Computed values

| compound | case | method | remark | permittivity between fields of ±1 MV/cm (normal to the film) | polarization induced by 1 MV/cm (normal to the film, in the stiffer sense) [μC/cm²] | energy density stored at 1 MV/cm (normal to the film, in the stiffer sense) [J/cm³] |
|---|---|---|---|---|---|---|
| perovskite BaTiO3 | (111) film at -2% biaxial strain, space group R3m, pseudocubic axes a ≤ b ≤ c, single domain at 0 K and fixed strain | LDA | the same calculation in r2SCAN+rVV10 missed its lab check; seems to include a switch that may be irreversible; the cell is polar, so this may be a frozen ferroelectric's response | 320 | 8.07 | 3.62 |